## INT2 for Sc–O cleavage by H3PO4 in the Sc2O3 cluster model ScF2(H2O)-OSc(OH)2(H2O) in aqueous solution, 3 further explicit waters, etchant at 1 mol/L, a path on which the metal first binds the new group; at this point: with the bond whole and a new group other than water on the metal
B3LYP-D4/C-PCM results
distance between the central Sc and the leaving O: 2.345 Å